First-principles data

HSE06 gives a regular As-As bond near the Al2O3/As-terminated In0.5Ga0.5As(001) interface (1.2 Å into the In0.5Ga0.5As from interface 1, the upper As-terminated (001) face of In0.5Ga0.5As against Al2O3, at a site bonded to 1 As + 1 Ga + 1 In) (remark: one site in one model) a shortest distance across the site, As-As (charge state +2) of 4.30 Å.